When an O atom (bonded to 2 In and 1 Ga; 2.74 Å from the defect) at an O vacancy (charge 0; the missing O was bonded to 2 In and 1 Ga; nearest metals In at 1.7 Å, In at 1.8 Å, Ga at 2.2 Å, Ga at 2.9 Å and In at 3.4 Å) in amorphous InGaZnO4 of low density (5.24 g/cm³) is calculated with DFT-r2SCAN (remark: such values missed their lab check; a learned potential made the glass), the ¹⁷O NMR quadrupolar coupling parameter C_Q is 3.72 MHz and the asymmetry parameter η of the electric field gradient tensor is 0.13.